DFT results

Crystal & Case & Functional & Remark & Result \\
\hline
clean Ru(0001) surface & bis(ethylcyclopentadienyl)ruthenium adsorbed on a full inhibitor layer of CF3COOH (bound by CF3COOH → C2O2F3* + ½ H2; 6.3 per nm²), 1.57 nm² supercell & transition-state theory on rev-vdW-DF2//r2SCAN+rVV10 & not checked against measurements; with estimated vibrations & activation energy of non-dissociative desorption at 250 °C (Arrhenius) 0.62 eV; log10 of the rate coefficient for molecular desorption in s⁻¹ at 150 °C 10.9; log10 of the rate coefficient for molecular desorption in s⁻¹ at 250 °C 12.3 \\
pristine (100) surface of TiN & MoOCl4 adsorbed on a full inhibitor layer of butanal (bound by butanal → C4H7O* + ½ H2; 5.6 per nm²), 1.78 nm² supercell & transition-state theory on optB88-vdW//r2SCAN+rVV10 & not checked against measurements; each molecule is taken to wait as the bound ion; the adsorbed precursor is ionized, so this holds only at about one per cell; with estimated vibrations & activation energy of non-dissociative desorption at 400 °C (Arrhenius) 1.57 eV; log10 of the rate coefficient for molecular desorption in s⁻¹ at 250 °C 1.4; log10 of the rate coefficient for molecular desorption in s⁻¹ at 400 °C 4.8; log10 of the rate coefficient for molecular desorption in s⁻¹ at 550 °C 7.0 \\
NH2/NH-terminated amorphous Si3N4 (4.3 NH2/nm², 4.3 NH/nm²) & bis(cyclopentadienyl)ruthenium adsorbed, 1.16 nm² supercell & transition-state theory on ωB97M-V//r2SCAN+rVV10 & not checked against measurements; one patch of a glass that a learned potential made; the slab has a lower form & activation energy of non-dissociative desorption at 250 °C (Arrhenius) 0.78 eV; log10 of the rate coefficient for molecular desorption in s⁻¹ at 150 °C 7.2; log10 of the rate coefficient for molecular desorption in s⁻¹ at 250 °C 9.0; log10 of the rate coefficient for molecular desorption in s⁻¹ at 350 °C 10.2; log10 of the rate coefficient for molecular desorption in s⁻¹ at 450 °C 11.0 \\
amorphous HfO2 with 6.7 OH per 100 Å² of surface & PCl3 adsorbed, 1.19 nm² supercell & transition-state theory on rev-vdW-DF2//r2SCAN+rVV10 & not checked against measurements; one patch of a glass that a learned potential made & activation energy of non-dissociative desorption at 250 °C (Arrhenius) 0.57 eV; log10 of the rate coefficient for molecular desorption in s⁻¹ at 150 °C 9.5; log10 of the rate coefficient for molecular desorption in s⁻¹ at 250 °C 10.8; log10 of the rate coefficient for molecular desorption in s⁻¹ at 350 °C 11.7; log10 of the rate coefficient for molecular desorption in s⁻¹ at 450 °C 12.3 \\
amorphous SiO2 with 4.1 OH per 100 Å² of surface & tris(acetylacetonato)ruthenium adsorbed on a full inhibitor layer of (dimethylamino)trimethylsilane (bound by SiMe3(NMe2) + H* → SiC3H9* + C2H7N; 2.8 per nm²), less one molecule per cell,, 1.45 nm² supercell & transition-state theory on rev-vdW-DF2//r2SCAN+rVV10 & not checked against measurements; crowded by its periodic images; one patch of a glass that a learned potential made; the slab has a lower form; with estimated vibrations & activation energy of non-dissociative desorption at 250 °C (Arrhenius) 0.66 eV; log10 of the rate coefficient for molecular desorption in s⁻¹ at 150 °C 11.3; log10 of the rate coefficient for molecular desorption in s⁻¹ at 250 °C 12.9 \\
amorphous Al2O3 with 7.2 OH per nm² & MoCl5 adsorbed on a full inhibitor layer of methanethiol (bound by MeSH + OH* → CH3S* + H2O; 4.5 per nm²), less one molecule per cell,, 1.11 nm² cell & transition-state theory on optB88-vdW//r2SCAN+rVV10 & not checked against measurements; one patch of a glass that a learned potential made; the slab has a lower form; with estimated vibrations & activation energy of non-dissociative desorption at 400 °C (Arrhenius) 1.66 eV; log10 of the rate coefficient for molecular desorption in s⁻¹ at 250 °C 3.5; log10 of the rate coefficient for molecular desorption in s⁻¹ at 400 °C 7.0; log10 of the rate coefficient for molecular desorption in s⁻¹ at 550 °C 9.3 \\
amorphous Ta2O5 with 4.7 OH per 100 Å² of surface & (ethylcyclopentadienyl)(pyrrolyl)ruthenium adsorbed, 1.27 nm² supercell & transition-state theory on rev-vdW-DF2//r2SCAN+rVV10 & not checked against measurements; one patch of a glass that a learned potential made; the slab has a lower form & activation energy of non-dissociative desorption at 250 °C (Arrhenius) 1.64 eV; log10 of the rate coefficient for molecular desorption in s⁻¹ at 150 °C -0.9; log10 of the rate coefficient for molecular desorption in s⁻¹ at 250 °C 2.9; log10 of the rate coefficient for molecular desorption in s⁻¹ at 350 °C 5.4; log10 of the rate coefficient for molecular desorption in s⁻¹ at 450 °C 7.2 \\
amorphous TiO2 with 4.1 OH per 100 Å² of surface & bis(2,4-dimethylpentadienyl)ruthenium adsorbed, 1.46 nm² supercell & transition-state theory on optB88-vdW//r2SCAN+rVV10 & not checked against measurements; one patch of a glass that a learned potential made & activation energy of non-dissociative desorption at 250 °C (Arrhenius) 1.35 eV; log10 of the rate coefficient for molecular desorption in s⁻¹ at 150 °C 1.6; log10 of the rate coefficient for molecular desorption in s⁻¹ at 250 °C 4.7; log10 of the rate coefficient for molecular desorption in s⁻¹ at 350 °C 6.8; log10 of the rate coefficient for molecular desorption in s⁻¹ at 450 °C 8.3 \\
bare Cu(111) & (cyclopentadienyl)tris(dimethylamido)hafnium adsorbed on a full inhibitor layer of methanesulfonic acid (bound by MeSO3H → CH3SO3* + ½ H2; 5.4 per nm²), less one molecule per cell,, 1.48 nm² cell & transition-state theory on optB88-vdW//r2SCAN+rVV10 & not checked against measurements; the reference layer relaxed to a lower form; with estimated vibrations & activation energy of non-dissociative desorption at 250 °C (Arrhenius) 0.94 eV; log10 of the rate coefficient for molecular desorption in s⁻¹ at 150 °C 7.9; log10 of the rate coefficient for molecular desorption in s⁻¹ at 250 °C 10.0; log10 of the rate coefficient for molecular desorption in s⁻¹ at 350 °C 11.5 \\
clean W(110) surface & NH3 adsorbed on a full inhibitor layer of aniline (bound by aniline → C6H6N* + ½ H2; 2.0 per nm²), 1.48 nm² supercell & transition-state theory on rev-vdW-DF2//r2SCAN+rVV10 & r2SCAN+rVV10 missed its lab check on layers' densities and losses; the reference surface relaxed to a lower form & activation energy of non-dissociative desorption at 250 °C (Arrhenius) 0.58 eV; log10 of the rate coefficient for molecular desorption in s⁻¹ at 150 °C 9.6; log10 of the rate coefficient for molecular desorption in s⁻¹ at 250 °C 10.9; log10 of the rate coefficient for molecular desorption in s⁻¹ at 350 °C 11.8; log10 of the rate coefficient for molecular desorption in s⁻¹ at 450 °C 12.4 \\
clean Mo(110) surface & MoCl5 adsorbed on a full inhibitor layer of butanethiol (bound by BuSH → C4H9S* + ½ H2; 5.9 per nm²), less one molecule per cell,, 1.54 nm² supercell & transition-state theory on optB88-vdW//r2SCAN+rVV10 & not checked against measurements; it binds more strongly between the inhibitors; the adsorbed precursor is ionized, so this holds only at about one per cell; with estimated vibrations & activation energy of non-dissociative desorption at 400 °C (Arrhenius) 1.77 eV; log10 of the rate coefficient for molecular desorption in s⁻¹ at 250 °C -0.2; log10 of the rate coefficient for molecular desorption in s⁻¹ at 400 °C 3.6; log10 of the rate coefficient for molecular desorption in s⁻¹ at 550 °C 6.0 \\
amorphous MoO3 surface bearing 4.1 OH groups per square nanometer, a model of the native oxide on Mo metal & pyridine adsorbed, 1.46 nm² supercell & transition-state theory on rev-vdW-DF2//r2SCAN+rVV10 & not checked against measurements; one patch of a glass that a learned potential made & activation energy of non-dissociative desorption at 250 °C (Arrhenius) 0.73 eV; log10 of the rate coefficient for molecular desorption in s⁻¹ at 150 °C 8.7; log10 of the rate coefficient for molecular desorption in s⁻¹ at 250 °C 10.4; log10 of the rate coefficient for molecular desorption in s⁻¹ at 350 °C 11.5; log10 of the rate coefficient for molecular desorption in s⁻¹ at 450 °C 12.3 \\
Cu2O(100) slab with 5.6 bridge-bonded OH per nm² (native Cu oxide model) & (2,4-dimethylpentadienyl)(ethylcyclopentadienyl)ruthenium adsorbed, 1.43 nm² supercell & transition-state theory on rev-vdW-DF2//r2SCAN+rVV10 & not checked against measurements; crowded by its periodic images & activation energy of non-dissociative desorption at 250 °C (Arrhenius) 0.80 eV; log10 of the rate coefficient for molecular desorption in s⁻¹ at 150 °C 8.3; log10 of the rate coefficient for molecular desorption in s⁻¹ at 250 °C 10.2; log10 of the rate coefficient for molecular desorption in s⁻¹ at 350 °C 11.4; log10 of the rate coefficient for molecular desorption in s⁻¹ at 450 °C 12.2 \\